Computed values

TlUSbO6 (Imma) | DFT-r2SCAN | atomic volume 17 Å^3/atom
AgCdBr4 (P2/m) | r²SCAN+rVV10 | atomic volume 28 Å^3/atom
HfPd₄Al₅ (P4/mmm) | DFT-r2SCAN | ε2 at 0.5 eV excluding the intraband (Drude) term 98 | ε2 at 0.75 eV excluding the intraband (Drude) term 50 | ε2 at 1 eV excluding the intraband (Drude) term 30 | ε2 at 1.25 eV excluding the intraband (Drude) term 16 | ε2 at 1.5 eV excluding the intraband (Drude) term 14 | ε2 at 2 eV excluding the intraband (Drude) term 11
Y₄BTe₃ (Cmmm) | r²SCAN+rVV10 | density of states at the Fermi level 0.29 per eV per atom